* monoclinic gallium sesquioxide, nitrogen-on-oxygen substitution paired with a missing oxygen atom, charge +2, spin 1/2, on the O site with 4 Ga at a mean 2.01 Å and the O site with 3 Ga at a mean 1.87 Å, about C1 symmetry, nucleus: N with 3 Ga at 1.89 to 1.93 Å, part of the defect and with the most spin: HSE06 Np↑ − Np↓ in the atom's PAW sphere 0.574 electrons
* quartz (silicon(IV) oxide) in P3221, no. 154, arsenic-on-silicon substitution paired with fluorine at an interstitial site, charge -1, spin 1/2, about C1 symmetry, nucleus: O with 2 Si at 1.61 to 1.63 Å, 4.24 Å from the atom with the most spin: HSE06 (remark: this charge is never the stable one) Np↑ − Np↓ in the atom's PAW sphere 0.009 electrons
* HfO2 (hafnium(IV) oxide) in Pca21, no. 29, carbon-on-oxygen substitution paired with a missing oxygen atom, charge -1, spin 1/2, on the O site with 3 Hf at a mean 2.10 Å and the O site with 4 Hf at a mean 2.18 Å, about C1 symmetry, nucleus: O with 3 Hf at 2.05 to 2.17 Å, 3.74 Å from the atom with the most spin: HSE06 (remark: this charge is never the stable one; the electron may be partly the host's own) Np↑ − Np↓ in the atom's PAW sphere 0.011 electrons
* α-aluminum(III) oxide in R-3c, no. 167, missing aluminum atom, charge -1, spin 1, about C1 symmetry, nucleus: O with 3 Al at 1.76 to 1.86 Å, 2.82 Å from the atom with the most spin: HSE06 Np↑ − Np↓ in the atom's PAW sphere 0.019 electrons
* wurtzite AlN in P63mc, vacancy of Al next to interstitial H, charge +1, spin 3/2, about Cs symmetry, nucleus: N with 3 Al at 1.88 to 1.90 Å, with the most spin, mean of 3 alike: HSE06 (remark: a state with opposed spins is lower; the ground state is unsure) Np↑ − Np↓ in the atom's PAW sphere 0.520 electrons
* diamond cubic elemental silicon in Fd-3m, no. 227, nitrogen at a substitutional site paired with tin at a substitutional site, charge 0, spin 1/2, about C3v symmetry, nucleus: N with 3 Si at 1.86 to 1.87 Å, part of the defect, 2.84 Å from the atom with the most spin: HSE06 Np↑ − Np↓ in the atom's PAW sphere 0.053 electrons
* B4 zinc monoxide, phosphorus-on-oxygen substitution, charge 0, spin 1/2, about C1 symmetry, nucleus: O with 4 Zn at 1.96 to 1.98 Å, 3.3 Å from the atom with the most spin: HSE06 Np↑ − Np↓ in the atom's PAW sphere 0.024 electrons
* rutile TiO2 in P42/mnm, Mg on Ti's site, charge -1, spin 1/2, about Cs symmetry, nucleus: Ti with 6 O at 1.85 to 2.10 Å, 2.1 Å from the atom with the most spin: HSE06 (remark: this charge is never the stable one) Np↑ − Np↓ in the atom's PAW sphere -0.003 electrons, d-projected spin magnetization within the atom's PAW sphere -0.021 electrons
* β-trisilicon tetranitride, gold-on-silicon substitution, charge -2, spin 1/2, about C1 symmetry, nucleus: N with 2 Si at 1.65 Å and 1 Au at 2.06 Å, 2.06 Å from the atom with the most spin: HSE06 Np↑ − Np↓ in the atom's PAW sphere 0.040 electrons
* rutile GeO2 in P42/mnm, vacancy of Ge next to interstitial H, charge -2, spin 1/2, about Cs symmetry, nucleus: O with 2 Ge at 1.91 to 1.92 Å, with the most spin: HSE06 Np↑ − Np↓ in the atom's PAW sphere 0.715 electrons
* bixbyite diindium trioxide, calcium-on-indium substitution, charge 0, spin 1/2, on the In site with 6 O at a mean 2.18 Å, about C1 symmetry, nucleus: O with 4 In at 2.12 to 2.25 Å, 2.71 Å from the atom with the most spin: HSE06 (remark: a lower, rearranged state exists) Np↑ − Np↓ in the atom's PAW sphere 0.083 electrons
* wurtzite gallium mononitride in P63mc, no. 186, aluminum-on-gallium substitution paired with a missing gallium atom, charge -1, spin 1, about C1 symmetry, nucleus: N with 3 Ga at 1.86 to 1.87 Å, 3.47 Å from the atom with the most spin: HSE06 Np↑ − Np↓ in the atom's PAW sphere 0.051 electrons
* InGaZnO4 (indium gallium zinc oxide) in P2/m, no. 10, phosphorus-on-oxygen substitution, Ga and Zn ordered in rows, charge +2, spin 1/2, on the O site with 2 Ga and 2 Zn at a mean 2.03 Å, about C1 symmetry, nucleus: O with 2 Ga at 1.94 to 1.96 Å and 2 Zn at 1.99 to 2.07 Å, 3.26 Å from the atom with the most spin: HSE06 (remark: this charge is never the stable one) Np↑ − Np↓ in the atom's PAW sphere 0.039 electrons
* rock-salt magnesium monoxide, magnesium divacancy, charge -2, spin 1, about D2h symmetry, nucleus: O with 5 Mg at 2.01 to 2.06 Å, 3.16 Å from the atom with the most spin, mean of 4 alike: HSE06 Np↑ − Np↓ in the atom's PAW sphere 0.023 electrons
* m-zirconium(IV) oxide, oxygen self-interstitial, charge +1, spin 1/2, about C1 symmetry, nucleus: O with 1 O at 1.36 Å and 3 Zr at 2.20 to 2.38 Å, 1.36 Å from the atom with the most spin: HSE06 (remark: this charge is never the stable one) Np↑ − Np↓ in the atom's PAW sphere 0.143 electrons
* ordered Hf0.5Zr0.5O2 in Pc, no. 7, lanthanum-on-hafnium substitution, polar orthorhombic phase, Hf and Zr in alternate (001) planes, charge +1, spin 1, about C1 symmetry, nucleus: O with 2 Hf at 2.14 to 2.20 Å, 1 Zr at 2.28 Å and 1 O at 2.31 Å, with the most spin: HSE06 (remark: a lower, rearranged state exists; the defect's images may have set the spin's place) Np↑ − Np↓ in the atom's PAW sphere 0.513 electrons
* tetragonal SrTiO3 in I4/mcm, vacancy of Ti, charge -1, spin 1/2, about C1 symmetry, nucleus: O with 2 Ti at 1.86 to 2.06 Å and 3 Sr at 2.70 to 2.84 Å, 2.9 Å from the atom with the most spin: HSE06 (remark: this charge is never the stable one; the state is in doubt; some of the distortion may be the host's own) Np↑ − Np↓ in the atom's PAW sphere 0.014 electrons
* A-type lanthanum sesquioxide, aluminum-on-lanthanum substitution, charge +1, spin 1/2, about Cs symmetry, nucleus: O with 1 Al at 1.80 Å and 3 La at 2.53 to 2.72 Å, 3.01 Å from the atom with the most spin, mean of 2 alike: HSE06 Np↑ − Np↓ in the atom's PAW sphere 0.030 electrons
* BN in F-43m, interstitial B, charge +2, spin 1/2, about C3v symmetry, nucleus: N with 5 B at 1.48 to 1.71 Å, 1.48 Å from the atom with the most spin, mean of 3 alike: HSE06 (remark: this charge is never the stable one) Np↑ − Np↓ in the atom's PAW sphere 0.017 electrons
* Si2N2O in Cmc21, O on N's site next to a vacancy of N, charge -1, spin 1/2, about C1 symmetry, nucleus: N with 3 Si at 1.69 to 1.88 Å, 1.88 Å from the atom with the most spin: HSE06 Np↑ − Np↓ in the atom's PAW sphere 0.035 electrons